First-principles data

| Compound | Case | Theory | Remark | Result |
|---|---|---|---|---|
| SiO2(101) (α-cristobalite, 4.9 single silanols/nm²) | band of the antisymmetric Ge-O stretch of OH bonded to Ge (one mode per cell) at the reacting site before the step Ge-O-H* + HfCl4 → Ge-O-HfCl3* + HCl (earlier: GeCl4 binds at O-H and loses Cl as HCl, then H2O replaces the grafted group's Cl with OH, releasing HCl (three times)), slab model with a cell area of 1.6 nm² | rev-vdW-DF2 | not checked against measurements | IR intensity per cell with the field normal to the surface 68 km/mol |
| hydroxylated monoclinic HfO2(-111) with terminal and bridging OH densities of 2.3 and 2.3 nm⁻² respectively | band of the torsion of OH bonded to Hf (mixed with the motion of the slab's own bonds; one mode per cell) at the reacting site before the step O-H* + Si2Cl6 → O-Si(SiCl3)Cl2* + HCl (SiCl3 = trichlorosilyl), slab model with a cell area of 1.3 nm² | rev-vdW-DF2 | not checked against measurements; less sure, as it couples to atoms that were held | IR intensity per cell with the field normal to the surface 17 km/mol |
| H-terminated Ge(100)-(2×1) (one H per dimer atom) | band of the C-H stretch of CH2 bonded to C and N (mixed with the symmetric C-H stretch of CH3 bonded to N; antisymmetric C-H stretch of CH2 bonded to C and N; the lower in wavenumber of 2 such; one mode per cell) at the reacting site after the step Ge-H* + Hf(NEtMe)4 → Ge-Hf(NEtMe)3* + HNEtMe, slab model with a cell area of 1.3 nm² | r2SCAN+rVV10 | not checked against measurements; the product may have lower forms | IR intensity per cell with the field normal to the surface 0.0 km/mol |
| Si(001)-(2×1):H surface (termination intact outside the sites involved) | band of the Ge-H stretch of GeH bonded to Ge and two Si (one mode per cell) at the reacting site before the step Br* + H* → HBr(g) (at the two atoms of one dimer (Ge-Br and Ge-H)), slab model with a cell area of 2.4 nm² | DFT-PBEsol | not checked against measurements; rough, from few k-points | in-plane infrared intensity I_x + I_y per cell 28 km/mol |
| amorphous InGaZnO4 with 6.9 OH per nm² | band of the Hf-O stretch of OH bonded to Ga and Hf (one mode per cell) at the reacting site after the step O-H* + HfCl4 → O-HfCl3* + HCl, 1.2 nm² cell | DFT-PBEsol | not checked against measurements; one small patch, and a learned potential made the glass; the product may have lower forms | IR intensity per cell with the field normal to the surface 13 km/mol |
| Ru(0001) (clean) | band of the Ru-C stretch of CH bonded to two C and Ru (mixed with the skeletal bend at CH bonded to two C and Ru; one mode per cell) at the reacting site after the step C5H5* → C5H4* + H* (earlier: Cp is adsorbed alone), slab model with a cell area of 1.0 nm² | r2SCAN+rVV10 | not checked against measurements; the product may have lower forms | IR intensity per cell with the field normal to the surface 0.0 km/mol |
| bare beta-Si3N4 (0001) | band of the N-C stretch of CH3 bonded to N (mixed with the C-C stretch of CH3 bonded to C; the lower in wavenumber of 2 such; one mode per cell) at the reacting site after the step Hf(NEtMe)4 → Hf(NEtMe)3* + NEtMe*, slab model with a cell area of 1.5 nm² | DFT-PBEsol | not checked against measurements; the product may have lower forms; rough, from few k-points | in-plane infrared intensity I_x + I_y per cell 23 km/mol |
| AlN(0001) surface with 75% of the surface Al sites terminated by NH2 and 25% by NH3 | band of the wag of NH2 bonded to Al (mixed with the rock of NH2 bonded to Al; the 2nd highest in wavenumber of 4 such; 2 modes per cell), slab model with a cell area of 1.0 nm² | DFT-PBEsol | not checked against measurements; the slab has an unscreened polarization field; rough, from few k-points | in-plane infrared intensity I_x + I_y per cell 420 km/mol |
| Rh(111) (clean) | band of the in-plane vibration of H bonded to three Rh (the higher in wavenumber of 2 such; one mode per cell) at the reacting site before the step F* + H* → HF (earlier: HF dissociates at a bond to H), slab model with a cell area of 1.0 nm² | r2SCAN+rVV10 | not checked against measurements | IR intensity per cell with the field normal to the surface 0.0 km/mol |
| Ir(111) covered by a quarter monolayer of fcc-hollow O in a (2×2) structure | band of the antisymmetric Pt-C stretch of CH bonded to two C and Pt (mixed with the skeletal bend at CH bonded to two C and Pt; one mode per cell) at the reacting site after the step Pt(MeCp)Me3 → C9H15Pt* + H* (Pt(MeCp)Me3 dissociates at a C-H bond of the ring's methyl), slab model with a cell area of 1.0 nm² | r2SCAN+rVV10 | not checked against measurements; the product may have lower forms | IR intensity per cell with the field normal to the surface 0.0 km/mol |
| hydroxyl-terminated α-Al2O3(0001) (15.3 μ-OH/nm²) | band of the antisymmetric Hf-O stretch of OH bonded to Hf (the lower in wavenumber of 2 such; one mode per cell) at the reacting site before the step O-H* + O-Hf(OH)3* → (O)2Hf(OH)2* + H2O (earlier: HfCl4 binds at O-H and loses Cl as HCl, then H2O replaces the grafted group's Cl with OH, releasing HCl (three times)), slab model with a cell area of 1.4 nm² | r2SCAN+rVV10 | not checked against measurements; less sure, as it couples to atoms that were held | IR intensity per cell with the field normal to the surface 6.4 km/mol |